Calculations on Au on Si's site in β-Si3N4 (P63/m) (net spin 1 μB at charge 0 and 0 μB at charge -1) with HISS (remark: the spin is unsure; such values missed their lab check) yield an emission width at 0 K (electron capture at charge 0) of 0.49 eV and an emission width at 0 K (hole capture at charge -1) of 0.46 eV.

With r2SCAN, we obtain for a Cr_Si center in 4H-silicon carbide (P6₃mc) (at the k site of Si, total magnetic moment 2 μ_B for q = 0 and 3 μ_B for q = -1) (remark: such values missed their lab check) an emission width at 0 K (hole capture at charge -1) of 0.39 eV.

Calculations on Pd on Hf's site in monoclinic HfO2 (P21/c) (net spin 0 μB at charge -2 and 1 μB at charge -3) with HISS (remark: the host also self-traps holes; such values missed their lab check) yield an emission width at 0 K (hole capture at charge -3) of 0.62 eV.

With DD-r2SCAN, we obtain for a Caᵢ center in diamond cubic silicon (Fd3̄m) (spin magnetic moments of 1 and 2 μB in charge states +1 and 0, respectively) (remark: the spin is unsure; depends on the cell's size; such values missed their lab check) an emission width at 0 K (electron capture at charge +1) of 0.04 eV and an emission width at 0 K (hole capture at charge 0) of 0.06 eV.